r2SCAN+rVV10 predicts that polar orthorhombic Hf0.5Zr0.5O2 with Ti substituting for 25% of the cations (stress-free, one Hf12Zr12Ti8O64 SQS, monodomain, 1 = long axis, 3 = polarization direction with fluorite as the nonpolar reference) (remark: not checked against measurements) has a piezoelectric stress constant e33 of -2.65 C m⁻², a piezoelectric stress constant e31 of -5.00 C m⁻², a piezoelectric stress constant e32 of -3.22 C m⁻², a piezoelectric stress constant e15 of -1.02 C m⁻² and a piezoelectric stress constant e24 of 0.71 C m⁻².
PBEsol at r2SCAN's lattice gives the oxygen self-interstitial in ordered Hf0.5Zr0.5O2 (space group No. 7) (polar orthorhombic phase, alternating Hf and Zr (001) planes, 0 charge state, 3-fold coordinated O site, C1 symmetry) (remark: the structure may be metastable in r2SCAN) a d(O–O) at the defect of 1.447 Å.
r2SCAN ΔSCF predicts that an O atom (neighbours Ga at 2.00 Å (which has 5 O), Zn at 2.10 Å (4 O), In at 2.14 Å (5 O), In at 2.43 Å (6 O); 1.91 Å from the defect) at an O vacancy (charge +2; the missing O was bonded to 2 In and 2 Ga; nearest metals Ga at 2.0 Å, Ga at 2.3 Å, In at 2.5 Å, In at 2.5 Å and Ga at 3.0 Å) in amorphous InGaZnO4 quenched at 3 K/ps (remark: not checked against measurements; a learned potential made the glass; without the cell's charged background, about 0.2 eV higher per unit of positive charge) has an O 1s core-level binding energy shift relative to the O average in the defect-free film of 0.29 eV.
RPBE + Boltzmann transport predicts that NbRh3 (space group No. 194) (remark: the same calculation in r2SCAN missed its lab check) has a phonon-limited electrical resistivity along a at 373 K of 16.1 μΩ cm, an electrical resistivity due to phonon scattering at 373 K, current along c of 14.6 μΩ cm and a directionally averaged electron-phonon resistivity at 373 K of 15.6 μΩ cm.
DFT (r2SCAN) gives an unsupported 0.67-nm-thick nanosheet with (100) faces, made of Mo3Si (space group No. 223) (5-layer slab, Mo/Si-terminated on both sides) (remark: this method missed its lab check on elements' work functions) a work function Φ of 4.61 eV.
DFT (r2SCAN) gives Ir (space group No. 225) (compressed along the [110] axis, cell otherwise free to relax) a smallest eigenvalue ρv² of the acoustic tensor under 8% compressive strain of 148.5 GPa and a smallest eigenvalue ρv² of the acoustic tensor under 10% compressive strain of 123.8 GPa.
r2SCAN-D4/SMD//B3LYP-D4 with no outer waters gives the aqueous conversion of [Ce(H2PO4)(OH)(H2O)6]²⁺ (dodecahedral, singlet, ligand bound by 1 phosphoryl O, protonated at phosphoryl O ×2) to [Ce(H2PO4)(OH)(H2O)5]²⁺ (square antiprismatic, singlet, ligand bound by 2 phosphoryl O, protonated at phosphoryl O ×2) (balanced by liquid water; ligand, in any protonation state: phosphate) (remark: not checked against measurements) a Gibbs energy change under standard-state conditions at 25 °C of 1.4 kJ mol⁻¹.
RPBE predicts that RuAl (space group No. 221) (fully relaxed (110)[001] shear deformation) (remark: not checked against measurements; in r2SCAN an instability sets in before the peak) has a critical engineering shear strain at the stress peak of 21 %.
DFT (r2SCAN) gives an O atom (neighbours Ga at 1.86 Å (which has 4 O), Ga at 1.89 Å (3 O), Ga at 1.90 Å (4 O); 2.96 Å from the defect) at an O vacancy (charge +1; the missing O was bonded to 2 Ga and 2 Zn; nearest metals Ga at 1.8 Å, Zn at 2.0 Å, Zn at 2.2 Å, Ga at 2.3 Å and Ga at 3.2 Å) in amorphous Ga-Zn oxide (Ga:Zn = 5:1) (remark: not checked against measurements; a learned potential made the glass; this form is never the stable one in HSE06) a contact hyperfine parameter for O-17 of -69.1 MHz, a principal ¹⁷O hyperfine coupling constant of smallest magnitude of -59.9 MHz, a principal value of A(¹⁷O) with the second-largest magnitude of -60.4 MHz and a ¹⁷O hyperfine tensor eigenvalue of greatest magnitude of -86.9 MHz.
r2SCAN on r2SCAN+rVV10 geometries predicts that the adsorbed product of the step O-H* + O-Hf(C5H5)(NMe2)2* → (O)2Hf(C5H5)(NMe2)* + HNMe2 (earlier: HfCp(NMe2)3 binds at O-H and loses NMe2 as HNMe2) on hydroxylated monoclinic ZrO2(-111), with 4.5 bridging OH per nm² (coverage 0.75 per nm²) (remark: the product may have lower forms) has an adsorption-induced vacuum level shift ΔE_vac (relative to the surface without adsorbate) of -0.27 eV.
HSE06 (relaxed in HSE06) predicts that a-InGaZnO (In:Ga:Zn = 3:2:1) with one O atom replaced by Cl (site: O, original bond lengths: O–Ga 1.88 and 1.89 Å, O–In 2.25 and 2.29 Å) (remark: a learned potential made the glass; not checked against measurements; one site in one model) has a transition level (+/−) below Ec of -0.22 eV.
PBEsol ΔSCF on r2SCAN+rVV10 geometries predicts that a Cl atom (bonded to 3 Ru of the surface) of reacted AlCl3 (split into AlCl2 (on Ru) and Cl (on Ru)) on pristine Ru(0001) (surface concentration Γ = 0.99 nm⁻²) (remark: its lab check passed, but had no case like this; other products may be lower) has a Cl 2p3/2 core-level binding energy (CLBE, Fermi-level reference, aligned to one measured peak) of 198.93 eV.
DD-RSH-CAM gives a silicon dopant on a sulfur site in cubic CdS (space group No. 216) (remark: a further charge may be stable) a highest stable defect charge state of 4 e and a lower end of the stable charge-state range of -1 e.
r2SCAN+rVV10 gives an inhibitor layer of 3-hexyne (bound by hexyne → C6H9* + ½ H2) on bare Mo(110) surface (inhibitor coverage 0.7 nm⁻² (molecules), 1.54 nm² cell) a Φ of 4.31 eV.
DD-PBE0 predicts that one added water molecule (whole or as two hydroxyls) in amorphous In-Zn oxide (In:Zn = 1:5) (at a site beside a void where it rests at charge 0 as two hydroxyls, with O bonded to Zn at 1.97 Å, Zn at 2.07 Å, Zn at 2.10 Å, and O bonded to Zn at 1.94 Å, Zn at 2.01 Å, In at 2.21 Å, Fermi level at the conduction band minimum, against water vapour) (remark: a learned potential made the glass; not checked against measurements, and a related check on crystals missed; without dispersion; one site in one model) has an E_form, charge state 0 of -1.19 eV.
r2SCAN ΔSCF on r2SCAN+rVV10 geometries predicts that a B atom (bonded to 3 F, and to O of the surface) of intact adsorbed BF3 on Si(100)-(2×1), with one OH and one H on each dimer, and every OH on the same side of the row (coverage 0.85 per nm²) (remark: not checked against measurements) has a XPS chemical shift of B 1s vs. B bonded to 3 F in BF3(g) of -3.83 eV, an initial-state contribution to the boron 1s chemical shift from boron with 3 bonded fluorine neighbours in BF3 vapour of -1.26 eV and a screening term in ΔEB(B 1s) relative to B bound to 3 F in BF3(g) of -2.57 eV.